formula  symmetry  system  theory  remark  result
clean Ru(0001) surface  -  reaction phenol → C6H5O* + H* (by C-H scission), 1.01 nm² cell, gas at 10 Pa  transition-state theory on optB88-vdW//r²SCAN+rVV10  r2SCAN+rVV10 missed its lab check on sticking probabilities; assumes that the H is carried off; with estimated vibrations  base-10 logarithm of the per-site net rate in s⁻¹ at 150 °C, assuming no competing reactions 4.0; base-10 logarithm of the per-site net rate in s⁻¹ at 250 °C, assuming no competing reactions 4.4; base-10 logarithm of the per-site net rate in s⁻¹ at 350 °C, assuming no competing reactions 4.3; base-10 logarithm of the per-site net rate in s⁻¹ at 450 °C, assuming no competing reactions 4.3
the gas-phase dissociative ionization e⁻ + InOF → InF + O⁺ + 2 e⁻  -  -  ωB97M-V//ωB97X-D3(BJ)  not checked against measurements  0 K thermochemical limit for the reaction 15.67 eV
anatase-type TiO$_{2}$ with 1 Be on the Ti sublattice and 1 Be in interstitial positions per 8 formula units  -  lowest arrangement found, stress-free, space group P1, the ideal anatase cell's axes a ≤ b  PBEsol on r²SCAN+rVV10 geometries  this method missed its lab check  aa component of the electronic dielectric tensor 6.16; ion-clamped dielectric constant along b 6.38; clamped-ion dielectric constant in the c direction 5.54
Cl atom transfer from adsorbed AlHCl$_{2}$ to the Al-terminated Al$_{3}$Ti(110) surface, leaving AlHCl*  -  -  r²SCAN+rVV10//rev-vdW-DF2  this method puts whole depositions too far uphill  reaction energy at infinite separation of the adsorbed species 0.33 eV
CF4 adsorbed on Si(111), with one H on each top Si atom  -  coverage 0.87 per nm², intact  ωB97M-V//r²SCAN+rVV10  not checked against measurements  adsorption energy E$_{ads}$ (negative = exothermic) -0.14 eV
gas-phase reaction MoOCl4 + Si(NH2)(OSiH3)3 → Mo(OSi(OSiH3)3)(NH2)Cl4  -  second reactant: a molecular model of an amino group on oxide; surface modeled: silicon oxynitride  r²SCAN-D4//ωB97X-D3(BJ)  not checked against measurements  ΔH of reaction at 298 K -19.9 kJ/mol
vacancy-compensated Gd-doped Pca2₁ Hf$_{0.5}$Zr$_{0.5}$O$_{2}$, Gd on 6.25% of cation sites and vacancies on 1.56% of O sites  -  (111) film at 0% biaxial strain, one quasi-random Hf15Zr15Gd2O63 cell, lowest unconstrained path found for polarization reversal in 32 formula units  r²SCAN+rVV10  4f levels left out  transition-state volume per cation 33.85 Å³; calculated E$_{g}$ (at the transition state) 4.17 eV
gas-phase dissociation InHMeCl⁻ → InMeCl⁻ + H  -  -  ωB97M-V//ωB97X-D3(BJ)  not checked against measurements  0 K dissociation energy 1.74 eV
the gas-phase dissociative ionization e⁻ + SiMe(NMe2)2 → Si(NMe2)2⁺ + CH3 + 2 e⁻  -  -  B2GP-PLYP-D3(BJ)//ωB97X-D3(BJ)  not checked against measurements  0 K thermochemical limit for the reaction 9.09 eV
dissociation of S$_{3}$ into S$_{2}$ and S in the gas phase  -  parent molecule: trisulfur  ωB97M-V//ωB97X-D3(BJ)  not checked against measurements  bond cleavage energy at 0 K 2.52 eV
amorphous oxide of In and Zn in the atomic ratio 1:1  -  12 non-hydroxyl O atoms (those within 4 Å of the defect) at interstitial H (charge -1; as a hydroxyl; nearest metals Zn at 2.3 Å, In at 2.5 Å, In at 2.6 Å, In at 2.8 Å and In at 2.8 Å)  r2SCAN  not checked against measurements; a learned potential made the glass; metals trap two of the electrons, and in HSE06 such forms are almost never as stable as charge +1; includes a lasting rearrangement of the glass; without the cell's charged background, about 0.2 eV higher per unit of positive charge  average initial-state O 1s BE shift vs. the same atoms in the defect-free cell -0.22 eV
a-InGaZnO (In:Ga:Zn = 4:2:3)  -  Zn atom (bonded to 4 O; to 5 O without the defect; 2.34 Å from the defect) at an O vacancy (charge +2; the missing O was bonded to 1 In, 1 Ga and 2 Zn; nearest metals Zn at 2.3 Å, Zn at 2.3 Å, Ga at 2.9 Å, Ga at 3.2 Å and In at 3.7 Å)  LAK on r²SCAN geometries  such values missed their lab check; a learned potential made the glass; includes a lasting rearrangement of the glass  nuclear quadrupole coupling constant C_Q of ⁶⁷Zn 34.1 MHz
isolated neutral La–Ta diatomic system  -  lowest electronic state found, the interaction energy over the bare nuclei's repulsion  scalar-relativistic r²SCAN  not checked against measurements; r2SCAN's free La atom has a configuration that isn't the lowest in CCSD(T); lacks spin-orbit coupling, which matters here  interatomic screening function at 1.8 Å separation 0.000129; interatomic screening function at 2 Å separation -3e-05; interatomic screening function at 2.2 Å separation -0.000107
gaseous Ru(C2H4)(CO)4  -  name: tetracarbonyl(ethylene)ruthenium  ωB97M-V without VV10//ωB97X-D3(BJ)  not checked against measurements  mean static electronic polarisability 18.0 Å³
reaction Mo((CH3)3CN)* → Mo(CH3C(CH2)(CH3)N)* + H* on Mo(111)  -  -  rev-vdW-DF2  this method puts whole depositions too far uphill  reaction energy at infinite separation of the adsorbed species -0.09 eV
reaction S(OH)$_{2}$(g) → S(OH)(g) + OH(g)  -  -  PBE0-D3(BJ)//ωB97X-D3(BJ)  not checked against measurements  bond cleavage energy at 0 K 3.07 eV
N atom transfer from adsorbed HCN to the Si-terminated CoSi$_{2}$(111) surface, leaving CH*  -  -  harmonic transition-state theory on r²SCAN+rVV10//rev-vdW-DF2  the same calculation in rev-vdW-DF2 missed its lab check on barriers  200 °C forward rate constant, log10(k/s⁻¹) -11.7; 300 °C forward rate constant, log10(k/s⁻¹) -7.3; 400 °C forward rate constant, log10(k/s⁻¹) -4.3; log10 of the reactive sticking probability at 300 °C -10.6
hydroxylated α-cristobalite SiO$_{2}$(101) (single silanols, 4.9 OH/nm²)  -  O atom (in C6H14O3V; bonded to V; accepting an H bond from O) of the adsorbed product of the step O-H* + VO(OiPr)3 → O-VO(OiPr)2* + iPrOH, coverage 0.61 per nm²  r²SCAN on r²SCAN+rVV10 geometries  the product may have lower forms  ground-state QTAIM charge of O -0.79 e; O Bader charge (core-hole state, incl. hole charge) -0.51 e; gain in QTAIM electron population of the adsorbate due to the core hole (exaggerates the charge transfer) 0.22
Cd at the Σ9 (221)[1-10] symmetric tilt grain boundary in fcc Al  -  one solute atom per 0.96 nm²  r2SCAN  not checked against measurements  E$_{seg}$^FS (substitutional site in bulk Al → most stable site on either fracture surface, negative = bound) -0.89 eV
single Pt atom on freestanding 1H-MoTe$_{2}$ monolayer with an Te divacancy formed by removing the top and bottom Te atoms of one column  -  where it lands  r²SCAN+rVV10  -  QTAIM charge of Pt -0.54 e; site-projected moment of Pt (Hirshfeld scheme) 0.00 Bohr magnetons; M$_{tot}$ 0 Bohr magnetons; shortest Pt-Mo distance 2.64 Å
H adlayer on the Si-terminated Mo$_{3}$Si(110) surface  -  1.35 nm² cell  rev-vdW-DF2  lies above a mixture of thinner and denser layers in rev-vdW-DF2  work function Φ at 11.8 nm⁻² 4.84 eV; mean Bader partial charge summed over each adsorbate, at 11.8 adsorbates per square nanometer -0.41 e
AlCu  No. 12  native aluminum interstitial (Al$_{i}$), cell with β = 125°  PBEsol + transition-state theory with r²SCAN vibrations  the same calculation in r2SCAN missed its lab check on diffusion in compounds; its lowest form is Al on Cu's site plus Cu interstitial  base-10 logarithm of the b-axis defect diffusivity in cm²/s at 300 °C -9.6
the aqueous cleavage of the Si-N bond of SiF3-NHSiH3 (a cluster model of silicon nitride) by water (helped by HF)  -  3 further explicit waters, etchant at 1 mol/L, associative path  DLPNO-CCSD(T)/CBS//B3LYP-D4 plus ωB97M-V/SMD solvation  this method missed its lab check; in ωB97M-V/SMD it lies below a neighboring minimum, so is no barrier from that side; the vibrations don't confirm a saddle  G(TS1) − G(separated reactants) for Si–O formation at 25 °C 32.7 kJ/mol
the gas-phase dissociative ionization e⁻ + SiMeI → SiI⁺ + CH3 + 2 e⁻  -  -  ωB97M-V//ωB97X-D3(BJ)  not checked against measurements  0 K thermochemical limit for the reaction 10.19 eV
a-InGaZnO (In:Ga:Zn = 3:1:1)  -  O atom (bonded to 4 In; 2.98 Å from the defect) at an O vacancy (charge 0; the missing O was bonded to 3 In; nearest metals In at 1.9 Å, In at 1.9 Å, In at 2.0 Å, Ga at 3.5 Å and In at 3.8 Å)  r2SCAN  not checked against measurements; a learned potential made the glass; with the core hole its sign may differ  initial-state ΔBE(O 1s) vs. the O mean in the defect-free film 0.45 eV; O 1s binding energy shift without final-state effects, relative to the same atom in the absence of the defect 0.19 eV
amorphous oxide of In and Zn in the atomic ratio 1:2  -  O atom (bonded to 2 In and 1 Zn; 3.78 Å from the defect) at interstitial H (charge +1; as a hydroxyl; nearest metals Zn at 2.5 Å, In at 2.5 Å, In at 2.7 Å, In at 2.7 Å and In at 2.8 Å)  r2SCAN  not checked against measurements; a learned potential made the glass; without the cell's charged background, about 0.2 eV higher per unit of positive charge; with the core hole its sign may differ  initial-state ΔBE(O 1s) vs. the O mean in the defect-free film -0.32 eV; O 1s binding energy shift without final-state effects, relative to the same atom in the absence of the defect 0.05 eV
amorphous In-Ga-Zn oxide (In:Ga:Zn = 1:4:1)  -  O atom (bonded to 1 In, 1 Ga and 1 Zn; 2.76 Å from the defect) at an O vacancy holding one H (charge +1; as H on metal; the missing O was bonded to 3 Ga; nearest metals Ga at 1.8 Å, Ga at 2.0 Å, Ga at 2.1 Å, Ga at 2.8 Å and Ga at 3.4 Å)  HSE06 on r²SCAN geometries  such values missed their lab check; a learned potential made the glass  nuclear quadrupole coupling constant C_Q of ¹⁷O 3.81 MHz
polar orthorhombic HfO$_{2}$ (space group Pca2_1) with 12.5% of the cations replaced by Ta and 6.25% of the anions replaced by N  -  stress-free, one quasi-random Hf28Ta4O60N4 cell, uniform polarization reversal with oxygen crossing the cation planes, through Pbcm  r2SCAN  the same calculation in r2SCAN+rVV10 missed its lab check; real films switch at far lower fields  homogeneous-switching coercive field from the path's steepest slope, forward 17.5 MV/cm; ideal coercive field from the steepest point of the switching energy profile, backward 17.8 MV/cm
wz-GaN with a cation-site Gd concentration of 16.7%  -  (0001) film at +1% biaxial strain, one quasi-random Ga40Gd8N48 cell, single domain  PBEsol  not checked against measurements  elastic stiffness coefficient c11 (Voigt notation) 259 GPa; elastic stiffness coefficient c12 (Voigt notation) 115 GPa; elastic stiffness coefficient c13 (Voigt notation) 103 GPa; elastic stiffness coefficient c33 (Voigt notation) 258 GPa; elastic stiffness coefficient c44 (Voigt notation) 73 GPa
elementary step SiCl$_{2}$F$_{2}$* + * → SiClF$_{2}$* + Cl* on C54-TiSi$_{2}$(111) with Si termination  -  -  harmonic transition-state theory on optB88-vdW//rev-vdW-DF2  the same calculation in rev-vdW-DF2 missed its lab check on barriers  200 °C forward rate constant, log10(k/s⁻¹) 5.4; 300 °C forward rate constant, log10(k/s⁻¹) 6.6; 400 °C forward rate constant, log10(k/s⁻¹) 7.4; log10 of the site-normalized backward rate constant in s⁻¹ at unit coverages, 300 °C 2.4; log10 of the reactive sticking probability at 300 °C -6.3
4H-carborundum  -  fluorine interstitial paired with a phosphorus substitutional on silicon (F$_{i}$–P$_{Si}$), in its lowest form at each charge  DD-r²SCAN  the pair may not be bound; not checked against measurements  relaxation volume ΔV$_{rel}$ of the +2 charge state, Fermi energy at the valence band edge 7.5 Å³; ΔV$_{rel}$ (q = +2, E$_{F}$ = E$_{C}$) 8.5 Å³; ∂E^f/∂ε$_{biax}$, (001) plane, tensile ε > 0, q = +2, E$_{F}$ = VBM -62 meV/%; rate of change of the formation energy with uniaxial-stress tensile strain along [100], q = +2, Fermi energy at the valence band edge, lowest value over orientations -26 meV/%; maximum strain derivative of the defect formation energy over orientations, uniaxial tension along [100], charge state +2, Fermi level at the VBM -23 meV/%
gaseous Si(nPr)F2  -  name: difluoro(propyl)silicon  B2GP-PLYP-D3(BJ)//ωB97X-D3(BJ)  not checked against measurements  vertical ionization energy 8.55 eV; AIE 7.18 eV; vertical electron affinity (VEA) 0.82 eV; anion vertical detachment energy 2.13 eV